- Al2CS in R3m, -1.2% biaxial strain in the (0001) plane: GGA-PBE calculated smallest direct gap 1.776 eV
- Ba2 O6 Sn1 Ti1 in Fm-3m, cubic, +2.4% isotropic strain within the (001) plane: GGA-PBEsol calculated band gap 2.67 eV
- TiTa in Cmmm, +2.4% uniaxial strain along [100], other dimensions held: EAM (force field) (remark: without LO-TO splitting) highest zone-center phonon 231 cm⁻¹
- Hg4BeSeTe4 in R3m: PET-OMAD-S (machine-learned potential) volume 30.9 Å³ per atom